Calculated properties

r²SCAN run on Zr3NO in R-3 finished: unit cell dimension a = 5.642 angstrom, lattice constant c = 15.71 angstrom, density = 6.987 g/cm³, ⟨d_NN⟩ = 2.252 angstrom
r²SCAN run on tetragonal Ba7Sb3N2 in I4/mmm, under 1.5 GPa pressure finished: unit cell dimension a = 5.311 angstrom, lattice constant c = 29.04 angstrom, density = 5.492 g/cm³, ⟨d_NN⟩ = 2.957 angstrom, d_min(Ba–first shell) = 2.656 angstrom, maximum first-shell Ba–neighbour separation r_max = 3.014 angstrom
r2SCAN+rVV10 run on trigonal HfPtS3Te in P3m1 finished: unit cell dimension a = 3.696 angstrom, lattice constant c = 11.62 angstrom, density = 7.214 g/cm³, ⟨d_NN⟩ = 2.530 angstrom, d_min(Hf–first shell) = 2.545 angstrom, maximum first-shell Hf–neighbour separation r_max = 2.564 angstrom
GGA-PBEsol run on rhombohedral CrWN2 in R3m, spiral magnetic structure, 120° turn angle finished: unit cell dimension a = 2.856 angstrom, lattice constant c = 15.80 angstrom, density = 11.77 g/cm³, ⟨d_NN⟩ = 2.099 angstrom
r²SCAN run on rhombohedral V3Mo2 in R-3m, under uniaxial strain of -3% in the [11-20] direction finished: unit cell dimension a = 4.257 angstrom, lattice constant c = 13.76 angstrom, density = 8.136 g/cm³, ⟨d_NN⟩ = 2.555 angstrom, d_min(V–first shell) = 2.549 angstrom, maximum first-shell V–neighbour separation r_max = 3.071 angstrom
r2SCAN+D3(BJ) run on GeBiTe3 in P-31m finished: unit cell dimension a = 7.356 angstrom, lattice constant c = 7.274 angstrom, density = 6.474 g/cm³, ⟨d_NN⟩ = 2.670 angstrom
r²SCAN run on orthorhombic Nb3HfO8 in Pmmm, under uniaxial strain of +2% in the [100] direction finished: unit cell dimension a = 3.081 angstrom, b = 6.822 angstrom, lattice constant c = 6.889 angstrom, density = 6.711 g/cm³, ⟨d_NN⟩ = 2.033 angstrom, d_min(Hf–first shell) = 2.062 angstrom
GGA-PBEsol run on orthorhombic Co2Ni2Cu3 in Imm2 finished: unit cell dimension a = 2.457 angstrom, b = 3.558 angstrom, lattice constant c = 17.26 angstrom, density = 9.375 g/cm³, ⟨d_NN⟩ = 2.449 angstrom, d_min(Ni–first shell) = 2.440 angstrom
GGA-PBEsol run on tetragonal MgRhCo2C in P4/mmm, (001)-plane biaxial strain: +1.5% finished: unit cell dimension a = 3.805 angstrom, lattice constant c = 3.974 angstrom, density = 7.417 g/cm³, ⟨d_NN⟩ = 2.077 angstrom, d_min(C–first shell) = 1.903 angstrom, maximum first-shell C–neighbour separation r_max = 1.987 angstrom
r²SCAN run on rhombohedral ordered In0.5Ga0.5P0.5Sb0.5 in R3m, under uniaxial strain of +1.5% in the [11-20] direction finished: unit cell dimension a = 4.242 angstrom, lattice constant c = 42.12 angstrom, density = 5.070 g/cm³, ⟨d_NN⟩ = 2.557 angstrom, d_min(Sb–first shell) = 2.654 angstrom, maximum first-shell Sb–neighbour separation r_max = 2.790 angstrom
GGA-PBEsol run on orthorhombic MnFe14Al in Cmmm finished: unit cell dimension a = 5.599 angstrom, b = 7.909 angstrom, lattice constant c = 7.906 angstrom, density = 8.193 g/cm³, ⟨d_NN⟩ = 2.405 angstrom, d_min(Al–first shell) = 2.423 angstrom
HSE run on rhombohedral Ga4BP5 in R3m, under 9 GPa pressure finished: unit cell dimension a = 3.635 angstrom, lattice constant c = 45.08 angstrom, density = 4.293 g/cm³, ⟨d_NN⟩ = 2.187 angstrom, d_min(Ga–first shell) = 2.262 angstrom, maximum first-shell Ga–neighbour separation r_max = 2.298 angstrom
r²SCAN run on orthorhombic WMoRuNi in Pmm2, under uniaxial strain of +1.6% in the [010] direction finished: unit cell dimension a = 2.740 angstrom, b = 4.391 angstrom, lattice constant c = 4.664 angstrom, density = 13.01 g/cm³, ⟨d_NN⟩ = 2.654 angstrom, d_min(W–first shell) = 2.682 angstrom
GGA-PBEsol run on rhombohedral NaTbSe2 in R-3m finished: unit cell dimension a = 4.112 angstrom, lattice constant c = 20.63 angstrom, density = 5.605 g/cm³, ⟨d_NN⟩ = 2.894 angstrom, d_min(Se–first shell) = 2.855 angstrom, maximum first-shell Se–neighbour separation r_max = 3.011 angstrom; vs experiment: a = 4.142, c = 20.8 Å (α-NaFeO2 type, hexagonal axes)
r²SCAN run on tetragonal KAu2P in I-42d, (001)-plane biaxial strain: +1.5% finished: unit cell dimension a = 5.880 angstrom, lattice constant c = 14.41 angstrom, density = 6.185 g/cm³, ⟨d_NN⟩ = 2.652 angstrom, d_min(K–first shell) = 3.612 angstrom, maximum first-shell K–neighbour separation r_max = 4.158 angstrom
GGA-PBEsol run on rhombohedral TaNb2Co8Al in R3m, ISPIN = 1 finished: unit cell dimension a = 4.665 angstrom, lattice constant c = 22.87 angstrom, density = 10.00 g/cm³, ⟨d_NN⟩ = 2.441 angstrom